| crystal | space group | case | functional | result |
|---|---|---|---|---|
| InTaO₄ (indium tantalate) | Cmcm, orthorhombic | - | r²SCAN | Debye temperature Θ_D from the average sound velocity 319.8 K |
| AgPtCuAl₅ | P4mm, tetragonal | -1.5% uniaxial strain along [001] | HSE | calculated band-gap energy 0.0 eV |
| MgMnF₆ | Fm3̄m, cubic | spins up-up-down-down | optPBE-vdW | net magnetization 0.0 μ_B/atom |
| TaAgGa₂ | P4/mmm, tetragonal | on the lattice of TaCuGa2 | GGA-PBEsol | elastic constant C13 166.7 GPa; elastic constant C33 309.5 GPa; elastic constant C44 91.34 GPa; isotropic Poisson ratio (VRH) 0.331; longitudinal wave speed c_L in a polycrystal 5.301 km/s; shear sound speed (polycrystalline) 2.663 km/s |